{"formula": "short-circuited capacitor of tetragonal P4mm PbTiO3(001) with Co-terminated CoAl(001) electrodes", "case": "16 cation planes thick, ending in TiO2 below and PbO above, CsCl-type CoAl strained to fit the film, abrupt single-domain model, at the top electrode", "xc": "spin-polarized r2SCAN+rVV10 on geometries relaxed without spin", "remark": "the same calculation in r2SCAN+rVV10 missed its lab check; carriers spilled into the film in r2SCAN+rVV10, so barriers and fields reflect a pinned band edge, not the interface; sensitive to spin; includes any change in the interface's bonding", "change in electron barrier height on polarisation reversal (pointing away from the electrode minus towards it) [eV]": 0.47}
{"formula": "short-circuited capacitor of tetragonal P4mm PbTiO3(001) with O-terminated IrO2(110) electrodes", "case": "11 cation planes thick, ending in TiO2, rutile IrO2 strained to fit the film, abrupt single-domain model", "xc": "TASK on r2SCAN+rVV10 geometries", "remark": "the same calculation in r2SCAN+rVV10 missed its lab check; an electrode reconstructed; a band edge is near the Fermi level in r2SCAN+rVV10, so carriers may spill into the film; includes any change in the interface's bonding", "change in electron barrier height on polarisation reversal (pointing away from the electrode minus towards it) [eV]": 0.58}
{"formula": "shorted FeCAP made of (001)-oriented Pca21 Hf0.5Zr0.5O2 and (111)-oriented, titanium-terminated TiN electrodes", "case": "8 cation planes thick, ordered alloy, rock-salt TiN strained to fit the film, abrupt single-domain model, polarization counted from cubic fluorite, with 1/2 O added and 1/2 H added for each outermost cation at its top interface, at the bottom electrode", "xc": "PBEsol on r2SCAN+rVV10 geometries", "remark": "the same calculation in r2SCAN+rVV10 missed its lab check; includes any change in the interface's bonding", "change in electron barrier height on polarisation reversal (pointing away from the electrode minus towards it) [eV]": 0.51}
{"formula": "(0001)-oriented wurtzite Al0.86B0.14N between shorted (111)-oriented copper electrodes", "case": "t_FE = 8 cation layers, ordered alloy (minority-cation zigzag chains), Cu (fcc) strained to the FE, abrupt interfaces, single domain", "xc": "PBEsol on r2SCAN+rVV10 geometries", "remark": "the same calculation in r2SCAN+rVV10 missed its lab check; the electrode is strained by up to 6.1%; includes any change in the interface's bonding", "change in electron barrier height on polarisation reversal (pointing away from the electrode minus towards it) [eV]": 0.57}
{"formula": "short-circuited WSi2(110)/wurtzite Al0.86B0.14N(0001)/WSi2(110) capacitor", "case": "8 cation planes thick, ordered alloy with zigzag chains of the rarer cation, tetragonal WSi2 strained to fit the film, single domain", "xc": "PBEsol with a finer k-mesh on r2SCAN+rVV10 geometries", "remark": "the same calculation in r2SCAN+rVV10 missed its lab check; an interface reacted; includes any change in the interface's bonding", "change in electron barrier height on polarisation reversal (pointing away from the electrode minus towards it) [eV]": 0.48}
{"formula": "short-circuited TiN(111)/wz-Al0.67Sc0.33N(0001)/TiN(111) heterostructure with each electrode terminated by its Ti plane", "case": "8 cation planes thick, ordered alloy with zigzag chains of the rarer cation, rock-salt TiN strained to fit the film, abrupt single-domain model, with Mo in place of the metal of the electrode's first plane at its top interface, at the top electrode", "xc": "PBEsol on r2SCAN+rVV10 geometries", "remark": "the same calculation in r2SCAN+rVV10 missed its lab check; the electrode is strained by up to 5.6%; an electrode reconstructed; includes any change in the interface's bonding", "change in electron barrier height on polarisation reversal (pointing away from the electrode minus towards it) [eV]": -0.73}
{"formula": "(0001)-oriented wurtzite Al0.67Sc0.33N between shorted (110)-oriented molybdenum electrodes", "case": "8 cation planes thick, ordered alloy with zigzag chains of the rarer cation, bcc Mo strained to fit the film, single domain, with Y in place of all the outermost cations at its top interface, at the top electrode", "xc": "spin-polarized r2SCAN+rVV10 on geometries relaxed without spin", "remark": "the same calculation in r2SCAN+rVV10 missed its lab check; an interface reacted; carriers spilled into the film in r2SCAN+rVV10, so barriers and fields reflect a pinned band edge, not the interface; includes any change in the interface's bonding", "change in electron barrier height on polarisation reversal (pointing away from the electrode minus towards it) [eV]": -2.15}
{"formula": "a shorted capacitor of polar (Pca21) ZrO2 (001) between Pd(111) electrodes", "case": "8 cation planes thick, fcc Pd strained to fit the film, abrupt single-domain model, polarization counted from cubic fluorite", "xc": "spin-polarized r2SCAN+rVV10 on geometries relaxed without spin", "remark": "the same calculation in r2SCAN+rVV10 missed its lab check; the electrode is strained by up to 5.9%; includes any change in the interface's bonding", "change in electron barrier height on polarisation reversal (pointing away from the electrode minus towards it) [eV]": -0.67}
{"formula": "shorted capacitor of wurtzite Al0.67Sc0.33N (0001) on Al(111) and under Ru(0001)", "case": "8 cation planes thick, ordered alloy with zigzag chains of the rarer cation, fcc Al and hcp Ru strained to fit the film, abrupt single-domain model, at the bottom electrode", "xc": "RPBE on r2SCAN+rVV10 geometries", "remark": "the same calculation in r2SCAN+rVV10 missed its lab check; an electrode reconstructed; includes any change in the interface's bonding", "change in electron barrier height on polarisation reversal (pointing away from the electrode minus towards it) [eV]": 0.09}
{"formula": "a shorted capacitor of polar (Pca21) HfO2 (001) between Mo(110) electrodes", "case": "10 cation planes thick, bcc Mo strained to fit the film, abrupt single-domain model, polarization counted from cubic fluorite", "xc": "TASK on r2SCAN+rVV10 geometries", "remark": "the same calculation in r2SCAN+rVV10 missed its lab check; includes any change in the interface's bonding", "change in electron barrier height on polarisation reversal (pointing away from the electrode minus towards it) [eV]": -0.48}
{"formula": "a shorted capacitor of polar (Pca21) Hf0.5Zr0.5O2 (001) between W(110) electrodes", "case": "8 cation planes thick, ordered alloy, bcc W strained to fit the film, abrupt single-domain model, polarization counted from cubic fluorite, with Nb in place of the metal of the electrode's first plane at its top interface, at the bottom electrode", "xc": "r2SCAN+rVV10", "remark": "this method missed its lab check; includes any change in the interface's bonding", "change in electron barrier height on polarisation reversal (pointing away from the electrode minus towards it) [eV]": -0.57, "λ_eff [Å]": -0.044}
{"formula": "short-circuited Ru(0001)/HfO2(111)/Ru(0001) capacitor with a polar Pca2_1 film", "case": "6 cation planes thick, hcp Ru strained to fit the film, abrupt single-domain model, polarization counted from cubic fluorite, with 1/2 N added for each outermost cation at its top interface, at the bottom electrode", "xc": "PBEsol with a finer k-mesh on r2SCAN+rVV10 geometries", "remark": "the same calculation in r2SCAN+rVV10 missed its lab check; includes any change in the interface's bonding", "change in electron barrier height on polarisation reversal (pointing away from the electrode minus towards it) [eV]": -0.13}
{"formula": "shorted FeCAP made of (001)-oriented Pca21 ZrO2 and (111)-oriented, titanium-terminated TiN electrodes", "case": "8 cation planes thick, rock-salt TiN strained to fit the film, abrupt single-domain model, polarization counted from cubic fluorite, with 1/2 N added for each outermost cation at its top interface, at the top electrode", "xc": "TASK on r2SCAN+rVV10 geometries", "remark": "the same calculation in r2SCAN+rVV10 missed its lab check; a band edge is near the Fermi level in r2SCAN+rVV10, so carriers may spill into the film; electrons in the film probably pin an interface's barrier; includes any change in the interface's bonding", "change in electron barrier height on polarisation reversal (pointing away from the electrode minus towards it) [eV]": 0.47}
{"formula": "a shorted capacitor of polar (Pca21) ZrO2 (111) between Ag(111) electrodes", "case": "6 cation planes thick, fcc Ag strained to fit the film, abrupt single-domain model, polarization counted from cubic fluorite", "xc": "LDA on r2SCAN+rVV10 geometries", "remark": "the same calculation in r2SCAN+rVV10 missed its lab check; the electrode is strained by up to 6.2%; includes any change in the interface's bonding", "change in electron barrier height on polarisation reversal (pointing away from the electrode minus towards it) [eV]": 0.48}
{"formula": "a shorted capacitor of polar (Pca21) Hf0.5Zr0.5O2 (001) between Mo(110) electrodes", "case": "8 cation planes thick, ordered alloy, at -1% biaxial strain, bcc Mo strained to fit the film, abrupt single-domain model, polarization counted from cubic fluorite", "xc": "TASK on r2SCAN+rVV10 geometries", "remark": "the same calculation in r2SCAN+rVV10 missed its lab check; includes any change in the interface's bonding", "change in electron barrier height on polarisation reversal (pointing away from the electrode minus towards it) [eV]": -0.17}
{"formula": "short-circuited TiC(111)/wz-Ga0.67Sc0.33N(0001)/TiC(111) heterostructure with each electrode terminated by its Ti plane", "case": "thickness: 8 cation planes, alloy ordering: zigzag chains of the minority cation, electrodes: B1 TiC strained to the film, domain state: single", "xc": "r2SCAN+rVV10", "remark": "this method missed its lab check; the electrode is strained by up to 6.3%; an interface reacted; rough, as the potential in the film isn't linear; includes any change in the interface's bonding", "change in electron barrier height on polarisation reversal (pointing away from the electrode minus towards it) [eV]": 0.54, "λ_eff [Å]": 0.021}
{"formula": "short-circuited Ru(0001)/Hf0.5Zr0.5O2(111)/Ru(0001) capacitor with a polar Pca2_1 film", "case": "6 cation planes thick, ordered alloy, hcp Ru strained to fit the film, abrupt single-domain model, polarization counted from cubic fluorite, with Al in place of the metal of the electrode's first plane at its top interface, at the top electrode", "xc": "TASK on r2SCAN+rVV10 geometries", "remark": "the same calculation in r2SCAN+rVV10 missed its lab check; includes any change in the interface's bonding", "change in electron barrier height on polarisation reversal (pointing away from the electrode minus towards it) [eV]": -0.22}
{"formula": "(0001)-oriented wurtzite Al0.67Sc0.33N between shorted (111)-oriented platinum electrodes", "case": "8 cation planes thick, ordered alloy with zigzag chains of the rarer cation, fcc Pt strained to fit the film, abrupt single-domain model, with 1 N removed and 1 O added for each outermost cation at its top interface, at the bottom electrode", "xc": "r2SCAN+rVV10", "remark": "this method missed its lab check; a band edge is near the Fermi level in r2SCAN+rVV10, so carriers may spill into the film; includes any change in the interface's bonding", "change in electron barrier height on polarisation reversal (pointing away from the electrode minus towards it) [eV]": -0.63, "λ_eff [Å]": -0.028}
{"formula": "short-circuited capacitor of tetragonal P4mm PbTiO3(001) with Ni-terminated NiAl(001) electrodes", "case": "16 cation planes thick, ending in TiO2 below and PbO above, CsCl-type NiAl strained to fit the film, abrupt single-domain model, at the bottom electrode", "xc": "LDA on r2SCAN+rVV10 geometries", "remark": "the same calculation in r2SCAN+rVV10 missed its lab check; a band edge may be pinned at the Fermi level; carriers spilled into the film in r2SCAN+rVV10, so barriers and fields reflect a pinned band edge, not the interface; includes any change in the interface's bonding", "change in electron barrier height on polarisation reversal (pointing away from the electrode minus towards it) [eV]": 1.24}
{"formula": "short-circuited W(110)/HfO2(001)/W(110) capacitor with a polar Pca2_1 film", "case": "10 cation layers in the film, W (bcc, Im-3m) strained to the film's in-plane lattice, sharp-interface monodomain model, P defined with respect to cubic fluorite", "xc": "RPBE on r2SCAN+rVV10 geometries", "remark": "the same calculation in r2SCAN+rVV10 missed its lab check; includes any change in the interface's bonding", "change in electron barrier height on polarisation reversal (pointing away from the electrode minus towards it) [eV]": -0.45}
{"formula": "short-circuited Ru(0001)/ZrO2(111)/Ru(0001) capacitor with a polar Pca2_1 film", "case": "6 cation planes thick, hcp Ru strained to fit the film, abrupt single-domain model, polarization counted from cubic fluorite, with 1/2 O removed for each outermost cation at its top interface, at the bottom electrode", "xc": "LDA on r2SCAN+rVV10 geometries", "remark": "the same calculation in r2SCAN+rVV10 missed its lab check; includes any change in the interface's bonding", "change in electron barrier height on polarisation reversal (pointing away from the electrode minus towards it) [eV]": -0.24}
{"formula": "a shorted capacitor of wurtzite AlN (0001) between Pt(111) electrodes", "case": "8 cation planes thick, fcc Pt strained to fit the film, abrupt single-domain model, with 1 N removed and 1 O added for each outermost cation at its top interface, at the top electrode", "xc": "r2SCAN+rVV10", "remark": "this method missed its lab check; an electrode reconstructed; includes any change in the interface's bonding", "change in electron barrier height on polarisation reversal (pointing away from the electrode minus towards it) [eV]": 2.05, "λ_eff [Å]": 0.070}
{"formula": "short-circuited VN(001)/PbTiO3(001)/VN(001) heterostructure with PbTiO3 in the tetragonal P4mm phase", "case": "16 cation planes thick, ending in TiO2 below and PbO above, rock-salt VN strained to fit the film, abrupt single-domain model, at the bottom electrode", "xc": "r2SCAN+rVV10", "remark": "this method missed its lab check; the electrode is strained by up to 5.3%; sensitive to spin; carriers spilled into the film in r2SCAN+rVV10, so barriers and fields reflect a pinned band edge, not the interface; electrons in the film probably pin an interface's barrier; sensitive to the k-mesh; includes any change in the interface's bonding", "change in electron barrier height on polarisation reversal (pointing away from the electrode minus towards it) [eV]": 0.27}
{"formula": "short-circuited capacitor of tetragonal P4mm PbZr0.5Ti0.5O3(001) with O-terminated IrO2(101) electrodes", "case": "11 cation planes thick, ending in PbO, ordered alloy, rutile IrO2 strained to fit the film, single domain", "xc": "r2SCAN+rVV10", "remark": "this method missed its lab check; the electrode is strained by up to 5.9%; an interface reacted; includes any change in the interface's bonding", "change in electron barrier height on polarisation reversal (pointing away from the electrode minus towards it) [eV]": 0.47, "λ_eff [Å]": 0.026}
{"formula": "a shorted capacitor of polar (Pca21) Hf0.5Zr0.5O2 (001) between RuAl(110) electrodes", "case": "8 cation planes thick, ordered alloy, CsCl-type RuAl strained to fit the film, abrupt single-domain model, polarization counted from cubic fluorite, with 1/2 O removed for each outermost cation at its top interface, at the bottom electrode", "xc": "PBEsol with a finer k-mesh on r2SCAN+rVV10 geometries", "remark": "the same calculation in r2SCAN+rVV10 missed its lab check; includes any change in the interface's bonding", "change in electron barrier height on polarisation reversal (pointing away from the electrode minus towards it) [eV]": -0.13}
{"formula": "shorted FeCAP made of (001)-oriented Pca21 Hf0.5Zr0.5O2 and (100)-oriented, oxygen-terminated IrO2 electrodes", "case": "8 cation planes thick, ordered alloy, rutile IrO2 strained to fit the film, abrupt single-domain model, polarization counted from cubic fluorite, with 1/2 O removed and 1/2 F added for each outermost cation at its top interface, at the top electrode", "xc": "PBEsol on r2SCAN+rVV10 geometries", "remark": "the same calculation in r2SCAN+rVV10 missed its lab check; an electrode reconstructed; includes any change in the interface's bonding", "change in electron barrier height on polarisation reversal (pointing away from the electrode minus towards it) [eV]": 0.81}
{"formula": "shorted FeCAP made of (001)-oriented Pca21 Hf0.5Zr0.5O2 and (111)-oriented, niobium-terminated NbN electrodes", "case": "8 cation layers, ordered alloy, rock-salt NbN strained to match the film, abrupt interfaces, single domain, polarization referenced to cubic fluorite", "xc": "LDA on r2SCAN+rVV10 geometries", "remark": "the same calculation in r2SCAN+rVV10 missed its lab check; an electrode reconstructed; a band edge may be pinned at the Fermi level; electrons in the film probably pin an interface's barrier; includes any change in the interface's bonding", "change in electron barrier height on polarisation reversal (pointing away from the electrode minus towards it) [eV]": 0.41}
{"formula": "short-circuited CoSi2/o-Hf0.5Zr0.5O2/CoSi2 heterostructure (polar Pca2_1 phase, Si-terminated electrodes, all layers (001)-oriented)", "case": "8 cation planes thick, ordered alloy, fluorite-type CoSi2 strained to fit the film, abrupt single-domain model, polarization counted from cubic fluorite, with 1/2 O added and 1/2 H added for each outermost cation at its top interface, at the bottom electrode", "xc": "RPBE on r2SCAN+rVV10 geometries", "remark": "the same calculation in r2SCAN+rVV10 missed its lab check; the electrode is strained by up to 5.1%; an electrode reconstructed; electrons in the film probably pin an interface's barrier; includes any change in the interface's bonding", "change in electron barrier height on polarisation reversal (pointing away from the electrode minus towards it) [eV]": -0.21}
{"formula": "short-circuited W(110)/ZrO2(001)/W(110) capacitor with a polar Pca2_1 film", "case": "8 cation planes thick, bcc W strained to fit the film, abrupt single-domain model, polarization counted from cubic fluorite, with 1/2 H added for each outermost cation at its top interface, at the bottom electrode", "xc": "RPBE on r2SCAN+rVV10 geometries", "remark": "the same calculation in r2SCAN+rVV10 missed its lab check; includes any change in the interface's bonding", "change in electron barrier height on polarisation reversal (pointing away from the electrode minus towards it) [eV]": -0.33}
{"formula": "a shorted capacitor of tetragonal (P4mm) PbZr0.5Ti0.5O3 (001) between TiN(001) electrodes", "case": "17 cation planes thick, ending in (Zr,Ti)O2, ordered alloy, rock-salt TiN strained to fit the film, abrupt single-domain model", "xc": "RPBE on r2SCAN+rVV10 geometries", "remark": "the same calculation in r2SCAN+rVV10 missed its lab check; the electrode is strained by up to 5.5%; carriers spilled into the film in r2SCAN+rVV10, so barriers and fields reflect a pinned band edge, not the interface; includes any change in the interface's bonding", "change in electron barrier height on polarisation reversal (pointing away from the electrode minus towards it) [eV]": 0.54}
{"formula": "slab of Pca2_1 Hf0.5Zr0.5O2(111) in contact on both sides with the (111) surface of short-circuited iridium electrodes", "case": "6 cation planes thick, ordered alloy, fcc Ir strained to fit the film, abrupt single-domain model, polarization counted from cubic fluorite, with 1 O added for each outermost cation at its top interface, at the top electrode", "xc": "LDA on r2SCAN+rVV10 geometries", "remark": "the same calculation in r2SCAN+rVV10 missed its lab check; includes any change in the interface's bonding", "change in electron barrier height on polarisation reversal (pointing away from the electrode minus towards it) [eV]": 0.09}
{"formula": "a shorted capacitor of polar (Pca21) Hf0.5Zr0.5O2 (001) between Ni(111) electrodes", "case": "8 cation planes thick, ordered alloy, fcc Ni strained to fit the film, abrupt single-domain model, polarization counted from cubic fluorite", "xc": "r2SCAN+rVV10", "remark": "this method missed its lab check; includes any change in the interface's bonding", "change in electron barrier height on polarisation reversal (pointing away from the electrode minus towards it) [eV]": -0.70, "λ_eff [Å]": -0.049}